formula & system & method & remark & log10 of the equilibrium site occupancy (fraction of sites) by the intact molecule at 250 °C, neglecting reactions \\
\hline
amorphous SiO$_2$ surface bearing 4.1 OH groups per nm² & HfCl4 adsorbed on a full inhibitor layer of 1,3-dimethylimidazol-2-ylidene (bound by IMe + H* → C5H9N2*; 0.7 per nm²), 1.45 nm² cell, gas at 10 Pa & transition-state theory on rev-vdW-DF2//r2SCAN+rVV10 & not checked against measurements; one patch of a glass that a learned potential made; the slab has a lower form; with estimated vibrations & 0.0 \\